At the PBEsol level, an atomically thin sheet of GeS shows an ionization potential of 4.54 eV.
At the HSE06 level, an atomically thin sheet of PbCdBr4 (both in-plane lattice constants changed by -0.5%) shows an ionization potential of 7.30 eV.
According to HSE06@PBE, a sheet of WSSe has an ionization potential of 5.51 eV.
At the r2SCAN+D3(BJ) level, an atomically thin sheet of Zn2PBr (uniaxial Δa/a0 = +1.5%, with a the shortest lattice vector) (remark: doubtful) shows an ionization potential of 4.31 eV.
At the PBE level, an atomically thin sheet of CrCl3 shows an ionization potential of 6.69 eV.
At the PBEsol level, an atomically thin sheet of BiInSb2Te6 (remark: doubtful) shows an ionization potential of 4.96 eV.
According to HSE06, an atomically thin sheet of AlI3 (both in-plane lattice constants changed by +1%) (remark: doubtful: the step to a band edge, which was taken from another method's bands, may not hold here) has an ionization potential of 6.96 eV.
At the LDA level, an atomically thin sheet of SnGeBi4Te8 (uniaxially strained in-plane by +2%, normal to a shortest lattice vector, remaining dimensions unchanged) (remark: doubtful) shows an ionization potential of 5.38 eV.